Calculated properties

According to HSE06, tetragonal Ca$_{2}$ClO$_{3}$Sc (P4/nmm) has a calculated bandgap of 5.36 eV.
At the PBEsol level, tetragonal MoRu$_{2}$Sc$_{3}$ (P4/mmm) shows a compression modulus of 140 GPa.
At the PBEsol level, hexagonal Br$_{2}$ILi (P6$_{3}$/mmc) ([1-100] axis strained uniaxially by -2%) shows an energy difference ΔE with respect to the unstrained lattice of 0.696 meV per atom and a uniaxial stress σ (positive in tension) of -0.372 GPa.
At the r2SCAN level, LaAuZn2Ga (I4mm) shows a V/N of 20.2 Å³/atom.
According to SevenNet-0 (machine-learned potential), trigonal CHf$_{2}$N$_{4}$ (P-3m1) (remark: without LO-TO splitting) has a maximum zone-center phonon frequency (no LO-TO splitting) of 2069 cm-1.
At the PBEsol level, rhombohedral calcium nitride chloride (R-3m) shows a V/N of 18.5 Å³/atom.
At the PBEsol level, tetragonal AgC$_{2}$Cs (P4$_{2}$/mmc) shows a V/N of 29.4 Å³/atom.
According to LDA, Cu2PbTe3 (Imm2) has a calculated bandgap of 0.00 eV.